Computed values

* cubic HfMnIrRh [F-43m]: DFT-PBEsol net magnetic moment 1.19 μB/atom
* trigonal NbPt3S3Se5 [P3m1]: r²SCAN+D3(BJ) density of states within about 0.4 eV of the Fermi level 0.293 states/eV per atom